With r²SCAN, we obtain for TcNiBa2O6 [No. 186] an E_form of -2.22 eV/atom. With r²SCAN, we obtain for Hf3TeS5 [No. 156] an E_form of -1.65 eV/atom. Calculations on Be2PtTi [No. 225] with r²SCAN yield an E_form of -0.61 eV/atom. With PBE, we obtain for TiZrO4 [No. 13] an E_form of -3.21 eV/atom. As measured, TiZrO4 (Pbcn) has a formation enthalpy of -2024.1 kJ/mol (298 K). Calculations on PtPd2Y [No. 63] with r²SCAN yield an E_form of -0.92 eV/atom. Calculations on Al2ZnTe4 [No. 121] with r2SCAN+rVV10 yield an E_form of -0.55 eV/atom. With PBEsol, we obtain for AuTb2Ge6 [No. 38] an E_form of -0.46 eV/atom. Calculations on Pd2CoTe2 [No. 166] with r²SCAN yield an E_form of -0.15 eV/atom. Calculations on ScH6B [No. 50] with r2SCAN+rVV10 yield an E_form of -0.36 eV/atom. Calculations on Hg2Y [No. 191] with PBE yield an E_form of -0.43 eV/atom. With r2SCAN+rVV10, we obtain for DyLuS3 [R32] an E_form of -2.37 eV/atom. With r²SCAN, we obtain for Lu2CS [No. 166] an E_form of -1.56 eV/atom. With r²SCAN, we obtain for La7Sb3As6 [No. 225] an E_form of -1.42 eV/atom. With r2SCAN+rVV10, we obtain for TaO2F [No. 51] an E_form of -3.26 eV/atom. Calculations on MnCa4O5 [No. 12] with r2SCAN+U yield an E_form of -3.01 eV/atom. Calculations on MnSO4 [No. 63] with r2SCAN+U yield an E_form of -1.85 eV/atom. When it is measured, the formation enthalpy is -1065.2 kJ/mol, or -1.84 eV/atom (orthorhombic).